Computed values

- sapphire (aluminum(III) oxide), oxygen monovacancy next to an oxygen monovacancy, charge +1, spin 1/2, about Ci symmetry, nucleus: Al with 4 O at 1.85 to 1.97 Å, 3.27 Å from the atom with the most spin, mean of 2 alike: DD-PBE0 on HSE06 geometries (remark: the isotropic part lacks core polarization) isotropic ²⁷Al HFCC -104 MHz, ²⁷Al anisotropic hyperfine constant b (A∥ = a + 2b) 10.9 MHz